DFT results

* orthorhombic Ni₄Hf₃Si₄ in Immm, No. 71, (110) face, no spin: r2SCAN surface energy per unit area 2.46 J/m2